DFT results

Formula	Symmetry	Theory	Remark	Maximum zone-center phonon frequency (no LO-TO splitting) [cm⁻¹]
LaY4Al5	P4/mmm	PET-OMat-S (machine-learned potential)	without LO-TO splitting	227
NbW2Ge2Si4	I4mm	DFT-PBEsol	without LO-TO splitting	420
Hg3Zn2Te5	Imm2	DFT-PBEsol	without LO-TO splitting	178
MgZn5O6	C2/m	MACE-MPA-0 (machine-learned potential)	without LO-TO splitting	502
RhCo4Al5	P4/mmm	DFT-PBEsol	without LO-TO splitting	412
MgPtNiAl	F-43m	SevenNet-0 (machine-learned potential)	without LO-TO splitting	268
SrTiNiAs2	I-4m2	SevenNet-0 (machine-learned potential)	without LO-TO splitting	281
ScMnPt2	I4/mmm	SevenNet-l3i5 (machine-learned potential)	without LO-TO splitting	234
Al3As2Sb	P6_3mc	DFT-PBEsol	without LO-TO splitting	375
ZrTa2NbN4	P4mm	PET-MAD-S 1.6 (machine-learned potential)	without LO-TO splitting	565
CaZnGe	P-62m	DFT-PBEsol	without LO-TO splitting	254
SrLa2S2F4	I4/mmm	DFT-PBEsol	without LO-TO splitting	377
Pt3Bi4Te2	P31m	PET-OMat-S (machine-learned potential)	without LO-TO splitting	142
K2PtSb2	Cmcm	DFT-PBEsol	without LO-TO splitting	215
InSbSe3	Cmc2_1	rVV10	without LO-TO splitting	205
CaSb2F12	C2	rVV10	without LO-TO splitting	651
Li2CaBr4	C2/m	DFT-PBEsol	without LO-TO splitting	353
LaPtPdIn	P-6m2	DFT-PBEsol	without LO-TO splitting	169
HfNb11	Cmmm	DFT-PBEsol	without LO-TO splitting	212
Sr2IrAuIn4	Amm2	PET-OMat-S (machine-learned potential)	without LO-TO splitting	145
CaCo2BP	I4mm	SevenNet-l3i5 (machine-learned potential)	without LO-TO splitting	539
PdWP2	P6_3/mmc	DFT-PBEsol	without LO-TO splitting	393
Ba2PtNi	R3m	DFT-PBEsol	without LO-TO splitting	190
Zr4MnRh3	P4/mmm	DFT-PBEsol	without LO-TO splitting	248